Relaxed structures from a DFT study of Pb on Zn's site in ZnS (F-43m)

They can include metastable forms, forms that only their symmetry keeps from distorting, and reference structures, such as a clean host or a free molecule. Many lattices were held, and may come from another functional. Learned potentials proposed many of the starting structures, and made any amorphous part.

A supercell with the defect (1 Pb, 108 S and 107 Zn atoms, charge +2), relaxed in r2SCAN:
216
Lattice="0 16.1704 0 -16.1704 0 0 0 0 16.1704" pbc="T T T"
Zn -10.747 0 0
Zn -5.423 0 0.001
Pb -0.002 -0.001 0.004
Zn -8.085 2.704 0
Zn -5.411 5.411 0.005
Zn -0.001 5.423 0
Zn -13.466 8.085 0.001
Zn -8.085 8.085 -0.001
Zn -2.704 8.085 0
Zn 0 10.747 0
Zn -10.759 10.759 0.004
Zn -8.085 13.466 0
Zn -2.788 2.788 0.063
Zn -13.383 13.382 0.064
S -9.427 1.35 1.349
S -4.059 1.349 1.348
S -6.74 4.047 1.347
S -1.349 4.059 1.349
S -14.821 6.743 1.349
S -4.047 6.74 1.347
S -12.123 9.43 1.347
S -1.349 9.427 1.35
S -14.822 12.111 1.349
S -9.43 12.124 1.347
S -12.111 14.821 1.349
S -6.743 14.821 1.35
S -12.109 4.062 1.363
S -9.428 6.743 1.352
S -6.743 9.428 1.352
S -4.062 12.108 1.364
S -14.713 1.456 1.455
S -1.458 14.712 1.458
Zn -8.086 0 2.704
Zn -10.753 2.703 2.703
Zn -5.416 2.714 2.714
Zn -13.468 5.417 2.703
Zn -8.083 5.397 2.701
Zn -2.714 5.416 2.714
Zn -10.773 8.087 2.701
Zn -5.398 8.083 2.702
Zn 0 8.085 2.705
Zn -13.456 10.754 2.714
Zn -8.087 10.773 2.701
Zn -2.703 10.752 2.703
Zn -10.754 13.456 2.714
Zn -5.418 13.468 2.704
Zn -2.789 0.063 2.788
Zn -0.063 2.788 2.788
Zn -16.106 13.382 2.79
Zn -13.381 16.106 2.789
S -6.74 1.347 4.047
S -9.427 4.048 4.048
S -4.044 4.044 4.044
S -12.122 6.743 4.048
S -6.738 6.738 4.045
S -1.347 6.741 4.047
S -14.824 9.43 4.047
S -9.432 9.432 4.045
S -4.048 9.427 4.048
S -12.127 12.127 4.044
S -6.743 12.122 4.048
S -9.43 14.824 4.047
S -1.349 1.348 4.058
S -12.108 1.364 4.062
S -14.808 4.062 4.061
S -1.364 12.108 4.062
S -14.821 14.822 4.059
S -4.062 14.807 4.062
Zn -5.412 0.005 5.412
Zn -0.001 0 5.423
Zn -13.468 2.703 5.418
Zn -8.084 2.701 5.397
Zn -2.714 2.713 5.416
Zn -10.774 5.396 5.396
Zn -5.397 5.396 5.397
Zn -0.005 5.411 5.412
Zn -13.469 8.087 5.398
Zn -8.085 8.085 5.394
Zn -2.702 8.084 5.398
Zn -16.166 10.759 5.412
Zn -10.774 10.774 5.396
Zn -5.397 10.774 5.397
Zn -13.457 13.456 5.417
Zn -8.087 13.469 5.398
Zn -2.704 13.468 5.418
Zn -10.759 16.166 5.412
S -14.821 1.35 6.743
S -4.047 1.347 6.741
S -9.428 1.352 6.742
S -12.122 4.048 6.743
S -6.738 4.045 6.738
S -1.347 4.047 6.74
S -14.818 6.743 6.742
S -9.431 6.739 6.739
S -4.045 6.738 6.738
S -12.125 9.433 6.738
S -6.739 9.431 6.739
S -1.353 9.428 6.743
S -14.824 12.124 6.741
S -9.433 12.125 6.738
S -4.048 12.122 6.743
S -12.124 14.824 6.74
S -6.743 14.818 6.743
S -1.35 14.821 6.743
Zn -13.466 0.001 8.085
Zn -8.085 0.001 8.085
Zn -2.704 0 8.086
Zn -10.772 2.702 8.086
Zn -5.398 2.702 8.084
Zn 0 2.704 8.085
Zn -13.469 5.398 8.086
Zn -8.085 5.394 8.085
Zn -2.702 5.397 8.084
Zn -10.776 8.085 8.085
Zn -5.395 8.085 8.085
Zn 0 8.085 8.085
Zn -13.469 10.773 8.084
Zn -8.086 10.776 8.085
Zn -2.702 10.773 8.087
Zn -10.774 13.469 8.084
Zn -5.398 13.469 8.087
Zn -0.001 13.466 8.086
S -12.123 1.347 9.429
S -1.349 1.349 9.427
S -6.742 1.352 9.427
S -14.823 4.047 9.43
S -9.432 4.046 9.432
S -4.048 4.048 9.428
S -12.125 6.739 9.432
S -6.739 6.739 9.431
S -1.352 6.743 9.428
S -14.818 9.428 9.428
S -9.431 9.431 9.431
S -4.045 9.432 9.432
S -12.123 12.123 9.428
S -6.738 12.125 9.432
S -1.347 12.124 9.43
S -14.82 14.821 9.427
S -9.428 14.818 9.428
S -4.047 14.824 9.43
Zn 0.001 0 10.747
Zn -10.759 0.005 10.759
Zn -13.456 2.714 10.754
Zn -8.086 2.702 10.773
Zn -2.703 2.702 10.753
Zn -16.166 5.412 10.759
Zn -10.774 5.397 10.774
Zn -5.396 5.396 10.774
Zn -13.469 8.084 10.773
Zn -8.085 8.085 10.776
Zn -2.701 8.087 10.773
Zn -10.774 10.774 10.774
Zn -5.397 10.774 10.774
Zn -0.004 10.759 10.759
Zn -13.468 13.468 10.753
Zn -8.084 13.469 10.773
Zn -2.714 13.457 10.755
Zn -5.412 16.166 10.759
S -14.821 1.349 12.111
S -9.429 1.347 12.123
S -4.061 1.362 12.109
S -12.126 4.044 12.126
S -6.742 4.048 12.123
S -1.363 4.061 12.109
S -14.823 6.741 12.123
S -9.432 6.738 12.125
S -4.048 6.743 12.122
S -12.123 9.428 12.123
S -6.738 9.432 12.125
S -1.347 9.43 12.123
S -14.807 12.109 12.109
S -9.428 12.123 12.123
S -4.044 12.127 12.127
S -12.109 14.808 12.109
S -6.74 14.824 12.123
S -1.348 14.822 12.111
Zn -13.382 0.064 13.383
Zn -16.106 2.788 13.382
Zn -0.063 13.383 13.383
Zn -2.788 16.106 13.383
Zn -8.085 0 13.467
Zn -10.754 2.714 13.456
Zn -5.417 2.702 13.467
Zn -13.456 5.416 13.457
Zn -8.086 5.397 13.469
Zn -2.703 5.418 13.468
Zn -10.773 8.084 13.469
Zn -5.398 8.086 13.469
Zn 0 8.085 13.467
Zn -13.468 10.753 13.468
Zn -8.084 10.773 13.469
Zn -2.714 10.754 13.456
Zn -10.753 13.468 13.468
Zn -5.416 13.457 13.457
S -1.453 1.456 14.715
S -14.714 14.717 14.715
S -12.11 1.349 14.821
S -6.743 1.35 14.821
S -9.43 4.047 14.823
S -14.821 4.06 14.822
S -4.061 4.061 14.807
S -12.123 6.741 14.823
S -6.742 6.742 14.818
S -1.349 6.743 14.821
S -14.82 9.427 14.821
S -9.428 9.428 14.818
S -4.047 9.43 14.824
S -12.109 12.11 14.808
S -6.74 12.124 14.823
S -1.348 12.111 14.822
S -9.427 14.821 14.821
S -4.059 14.821 14.822
Zn -13.382 2.788 16.106
Zn -2.788 13.381 16.107
Zn -10.759 5.412 16.165
Zn -5.412 10.759 16.166
